InAlP2 (P-4m2), interstitial W / DFT-r2SCAN (remark: the spin is unsure; a lower state may be missing) / unpaired-electron count n_unp at a net charge of +4 2 / unpaired-electron count n_unp at a net charge of +3 3 / unpaired-electron count n_unp at a net charge of +2 2 / unpaired-electron count n_unp at a net charge of +1 1 / unpaired-electron count n_unp at a net charge of 0 0.0 / μ_W in the PAW sphere at defect charge state q = +4 1.25 μ_B
inverse spinel Zn₂SnO₄ (P4₁22), yttrium substitutional on tin (Y_Sn) / DFT-r2SCAN / unpaired-electron count n_unp at a net charge of +1 0.0 / unpaired-electron count n_unp at a net charge of 0 1 / unpaired-electron count n_unp at a net charge of -1 0.0
Pb₂ZrTiO₆ (R3m), chromium interstitial defect (Crᵢ) / DFT-r2SCAN (remark: a lower state may be missing) / unpaired-electron count n_unp at a net charge of +1 3
zircon (ZrSiO₄), zinc substitutional on silicon (Zn_Si) / DFT-r2SCAN (remark: the spin is unsure) / unpaired-electron count n_unp at a net charge of 0 2 / unpaired-electron count n_unp at a net charge of -1 1 / unpaired-electron count n_unp at a net charge of -2 0.0
Ga₇AlAs₈ (F4̄3m), ruthenium substitutional on aluminum (Ru_Al), atomically ordered alloy / DFT-r2SCAN (remark: the spin is unsure) / unpaired-electron count n_unp at a net charge of +1 0.0 / unpaired-electron count n_unp at a net charge of 0 1 / μ_Ru in the PAW sphere at defect charge state q = 0 0.55 μ_B
Ga₃AlP₄ (P4̄3m), cadmium substitutional on gallium (Cd_Ga), atomically ordered alloy / DFT-r2SCAN / unpaired-electron count n_unp at a net charge of 0 1 / unpaired-electron count n_unp at a net charge of -1 0.0 / μ_Cd in the PAW sphere at defect charge state q = 0 0.04 μ_B
hexagonal La2O3 (P-3m1), Fe on La's site / DFT-r2SCAN / unpaired-electron count n_unp at a net charge of +3 2 / unpaired-electron count n_unp at a net charge of +2 3 / unpaired-electron count n_unp at a net charge of +1 4 / unpaired-electron count n_unp at a net charge of 0 5 / unpaired-electron count n_unp at a net charge of -1 4 / unpaired-electron count n_unp at a net charge of -2 3
yttrium aluminum garnet (Y₃Al₅O₁₂), vanadium substitutional on aluminum, substitutional site 16a, coordination number 6 with O ligands, mean bond length at the site 1.92 Å / DFT-r2SCAN / unpaired-electron count n_unp at a net charge of +2 0.0 / unpaired-electron count n_unp at a net charge of +1 1 / unpaired-electron count n_unp at a net charge of 0 2 / unpaired-electron count n_unp at a net charge of -1 3 / μ_V in the PAW sphere at defect charge state q = +1 0.98 μ_B / μ_V in the PAW sphere at defect charge state q = 0 1.82 μ_B
wurtzite CdS, potassium substitutional on cadmium (K_Cd) / r2SCAN+rVV10 / unpaired-electron count n_unp at a net charge of +1 0.0 / unpaired-electron count n_unp at a net charge of 0 1 / unpaired-electron count n_unp at a net charge of -1 0.0
GaAl₃P₄ (P4̄3m), lead substitutional on gallium (Pb_Ga), atomically ordered alloy / DFT-r2SCAN / unpaired-electron count n_unp at a net charge of +1 0.0 / unpaired-electron count n_unp at a net charge of 0 1 / unpaired-electron count n_unp at a net charge of -1 0.0
B20 RuSi, palladium interstitial defect (Pdᵢ) / DFT-r2SCAN (remark: the spin is unsure; a lower state may be missing) / unpaired-electron count n_unp at a net charge of 0 0.0 / unpaired-electron count n_unp at a net charge of -1 1 / μ_Pd in the PAW sphere at defect charge state q = -1 -0.01 μ_B
Al4Sb3As (P-43m), Rh on Al's site, an ordered alloy / r2SCAN+rVV10 (remark: the spin is unsure; a lower state may be missing) / unpaired-electron count n_unp at a net charge of +1 1 / μ_Rh in the PAW sphere at defect charge state q = +1 0.37 μ_B